Computed values

Q: What does r²SCAN+rVV10 give for OsZr6Cl15 (space group Im-3m, no. 229)?
A: The J_s is 0.021 T and the DOS spin polarization at E_F is -84 %.

Task: estimate the r²SCAN+rVV10 result for Na3ReBr2Cl6 (space group C2/m).
Answer: J_s 0.075 T and DOS spin polarization at E_F 100 %

Task: estimate the r2SCAN result for NiCo2Y3 (space group P4/mmm, no. 123).
Answer: J_s 0.12 T and DOS spin polarization at E_F 37 %

Task: estimate the r2SCAN result for NbLa2O5 (space group Pnma, no. 62).
Answer: J_s 0.091 T and DOS spin polarization at E_F 100 %

Task: estimate the r²SCAN+U result for CrInCu2O4 (space group P-3m1, no. 164).
Answer: J_s 0.36 T

Q: What does r2SCAN give for CsCl-type LaHg (space group Pm-3m)?
A: The J_s is 0.075 T and the DOS spin polarization at E_F is 41 %.

Task: estimate the r²SCAN+U+rVV10 result for BaCu2MnBr8 (space group C2/m).
Answer: J_s 0.098 T

Q: What does r2SCAN give for Co2Ni5Pd2 (space group C2/m)?
A: The J_s is 0.92 T and the DOS spin polarization at E_F is -70 %.

Task: estimate the r2SCAN result for Ga2RuSc6 (space group P-62m, no. 189).
Answer: J_s 0.030 T and DOS spin polarization at E_F 16 %

Task: estimate the r2SCAN result for CdLiF4 (space group P-1, no. 2).
Answer: J_s 0.16 T

Q: What does r²SCAN+rVV10 give for Cu2EuKTe4 (space group P4mm, no. 99)?
A: The J_s is 0.37 T and the DOS spin polarization at E_F is 80 %.

Task: estimate the r2SCAN result for NpPa3Na4N8 (space group R-3m, no. 166).
Answer: J_s 0.095 T

Q: What does r²SCAN+U give for SnMn2CuCl8 (space group P2/m, no. 10)?
A: The J_s is 0.36 T and the DOS spin polarization at E_F is 97 %.

Task: estimate the r2SCAN result for Rh2Ni (space group P4/nmm, no. 129).
Answer: J_s 0.42 T and DOS spin polarization at E_F -20 %

Task: estimate the r2SCAN result for Pa2LiKS5 (space group I4/mcm, no. 140).
Answer: J_s 0.11 T

Q: What does r²SCAN+rVV10 give for Np2Cl8F (space group P-1, no. 2)?
A: The J_s is 0.19 T.

Q: What does r2SCAN give for AmAl3CaO7 (space group P21, no. 4)?
A: The J_s is 0.46 T.

Q: What does r2SCAN give for CuEuKH4 (space group P21/m, no. 11)?
A: The J_s is 0.75 T.

Q: What does r²SCAN+rVV10 give for SnPuRbBr6 (space group P1, no. 1)?
A: The J_s is 0.19 T.

Task: estimate the r²SCAN+U result for Rb2Cu3CoF12 (space group C2/m).
Answer: J_s 0.089 T and DOS spin polarization at E_F 100 %

Task: estimate the r²SCAN+U result for Na2NiCO7P (space group P1, no. 1).
Answer: J_s 0.082 T and DOS spin polarization at E_F 100 %

Q: What does r²SCAN+U give for YVSbO6 (space group Cc)?
A: The J_s is 0.10 T.

Task: estimate the r2SCAN result for MoCrGaC (space group P-6m2).
Answer: J_s 0.49 T and DOS spin polarization at E_F 11 %

Task: estimate the r²SCAN+rVV10 result for C6H8Cl2CuN4 (space group P-1, no. 2).
Answer: J_s 0.054 T

Q: What does r²SCAN+U give for K2CaNpF8 (space group I-4m2)?
A: The J_s is 0.19 T.

Task: estimate the r²SCAN+U result for CrCoY2O6 (space group P21/c, no. 14).
Answer: J_s 0.33 T

Task: estimate the r2SCAN result for IrFe4MnSi2 (space group P-4m2, no. 115).
Answer: J_s 1.49 T and DOS spin polarization at E_F -8 %

Q: What does r²SCAN+rVV10 give for Rb4CeSc3Te8 (space group R-3m)?
A: The J_s is 0.021 T.

Q: What does r2SCAN give for Ru3Nb2Zr (space group P4/mmm, no. 123)?
A: The J_s is 0.10 T and the DOS spin polarization at E_F is 53 %.

Q: What does r²SCAN+U give for Cs2MgV3F12 (space group C2/m)?
A: The J_s is 0.29 T and the DOS spin polarization at E_F is 100 %.

Q: What does r2SCAN give for In3ZrLa12 (space group P4/mmm, no. 123)?
A: The J_s is 0.009 T and the DOS spin polarization at E_F is 4 %.

Task: estimate the r2SCAN result for GaFe5Ta2B2 (space group P4/mbm, no. 127).
Answer: J_s 0.13 T and DOS spin polarization at E_F -15 %